Calculated properties

When molybdenum carbide (Mo2C) [Fd-3m] is calculated with RPBE, the electronic DOS in a window of about ±0.4 eV centered on the Fermi energy is 0.571 states/eV per atom. When ZrTaTi6Si8 [Pmm2] (at 12 GPa) is calculated with GGA-PBEsol, the electronic DOS in a window of about ±0.4 eV centered on the Fermi energy is 0.536 states/eV per atom. We ran GFN1-xTB (tight binding) on ordered NbW0.5Mo0.5Se4 [Imm2] (-1.5% biaxial strain parallel to (010)) and found that its electronic DOS in a window of about ±0.4 eV centered on the Fermi energy is 0.583 states/eV per atom. We ran r²SCAN on one-dimensional long-period superstructure Cu3Pd [P4/mmm] (external pressure of 4.5 GPa) and found that its electronic DOS in a window of about ±0.4 eV centered on the Fermi energy is 0.266 states/eV per atom. We ran r²SCAN on intermetallic V12AlSn3 [Pmmm] (+0.75% biaxial strain parallel to (100)) (remark: doubtful) and found that its electronic DOS in a window of about ±0.4 eV centered on the Fermi energy is 1.151 states/eV per atom. When yttrium carbide (Y2C3) [I-43d] (+1.5% biaxial strain parallel to (001)) is calculated with GGA-PBEsol, the electronic DOS in a window of about ±0.4 eV centered on the Fermi energy is 0.361 states/eV per atom, the strain energy E_s is 5.005 meV atom⁻¹ and the mean in-plane stress (negative in compression) is 4.241 GPa. When intermetallic Fe2PtCo [Pmm2] is calculated with r²SCAN, the electronic DOS in a window of about ±0.4 eV centered on the Fermi energy is 0.757 states/eV per atom, the degree of spin polarisation around E_F is -63.74 % and the maximum local spin moment is 3.028 μ_B. When ordered W0.5Mo0.5SeTe [P21/m] is calculated with GGA-PBE, the electronic DOS in a window of about ±0.4 eV centered on the Fermi energy is 0.309 states/eV per atom. We ran GGA-PBEsol on ordered Sn0.75Si0.75Ge0.5C [Cm] (+3% biaxial strain parallel to (001)) and found that its electronic DOS in a window of about ±0.4 eV centered on the Fermi energy is 0.124 states/eV per atom, its strain energy E_s is 17.49 meV atom⁻¹ and its mean in-plane stress (negative in compression) is 5.720 GPa. When hafnium titanium nitride (HfTi5N6) [P2/m] (-1.2% biaxial strain parallel to (001)) is calculated with GGA-PBEsol, the electronic DOS in a window of about ±0.4 eV centered on the Fermi energy is 0.386 states/eV per atom, the strain energy E_s is 4.979 meV atom⁻¹ and the mean in-plane stress (negative in compression) is -6.765 GPa. When intermetallic MnFePtPd [Pmmm] (in the MnFePtNi lattice) is calculated with GGA-PBEsol, the electronic DOS in a window of about ±0.4 eV centered on the Fermi energy is 0.807 states/eV per atom and the maximum local spin moment is 3.085 μ_B. We ran GGA-PBE on ordered PtGe0.125Si0.875 [Pm] (-2.4% biaxial strain parallel to (001)) and found that its electronic DOS in a window of about ±0.4 eV centered on the Fermi energy is 0.264 states/eV per atom, its strain energy E_s is 15.43 meV atom⁻¹ and its mean in-plane stress (negative in compression) is -6.313 GPa. When AlTi6SiC4 [P-6m2] is calculated with GGA-PBE, the electronic DOS in a window of about ±0.4 eV centered on the Fermi energy is 0.309 states/eV per atom. We ran SCAN on Sr3Hf2NbO9 [P4/mmm] and found that its electronic DOS in a window of about ±0.4 eV centered on the Fermi energy is 0.156 states/eV per atom. We ran r²SCAN on intermetallic RuIrCu6Al8 [Cmmm] and found that its electronic DOS in a window of about ±0.4 eV centered on the Fermi energy is 0.271 states/eV per atom. When Ta2N2PI [Pc] is calculated with GGA-PBE, the electronic DOS in a window of about ±0.4 eV centered on the Fermi energy is 0.367 states/eV per atom. When niobium tantalum nitride (Nb2TaN3) [P-6m2] (in the Nb2VN3 lattice) is calculated with r²SCAN, the electronic DOS in a window of about ±0.4 eV centered on the Fermi energy is 0.102 states/eV per atom. When manganese iron oxide (MnFe2O4) [Fd-3m] is calculated with GGA-PBE, the electronic DOS in a window of about ±0.4 eV centered on the Fermi energy is 0.677 states/eV per atom, the degree of spin polarisation around E_F is -79.90 % and the maximum local spin moment is 4.105 μ_B. When MnFe2O4 (Fd-3m) is measured, the ordered moment is 4.6 μB (spinel, for Mn, 4.2 K, tetrahedral A-site average, about 81% Mn, rest Fe, neutron diffraction). We ran GGA-PBE on niobium vanadium nitride (NbVN2) [Cm] and found that its electronic DOS in a window of about ±0.4 eV centered on the Fermi energy is 0.186 states/eV per atom and its energy relative to the Pmm2 ordering is -9.670 meV atom⁻¹. We ran GGA-PBEsol on platinum bismuth antimonide (Pt4Bi7Sb) [R3] (+1.6% biaxial strain in (0001), no Poisson relaxation) and found that its electronic DOS in a window of about ±0.4 eV centered on the Fermi energy is 0.373 states/eV per atom, its strain energy E_s is 7.949 meV atom⁻¹ and its mean in-plane stress (negative in compression) is 3.056 GPa. We ran DFT-LDA on TaW3S5Se3 [P3m1] and found that its electronic DOS in a window of about ±0.4 eV centered on the Fermi energy is 0.226 states/eV per atom. We ran PBE+D4 on In4Ga2As3Sb3 [Amm2] (at 6 GPa) and found that its electronic DOS in a window of about ±0.4 eV centered on the Fermi energy is 0.327 states/eV per atom. When intermetallic Fe3Co2Pd7 [P-4m2] is calculated with RPBE, the electronic DOS in a window of about ±0.4 eV centered on the Fermi energy is 0.746 states/eV per atom, the degree of spin polarisation around E_F is -57.82 % and the maximum local spin moment is 3.224 μ_B. We ran DFT-LDA on Ta2InSnS4 [P-6m2] (+1.5% uniaxial strain along [0001], other dimensions held) and found that its electronic DOS in a window of about ±0.4 eV centered on the Fermi energy is 0.355 states/eV per atom.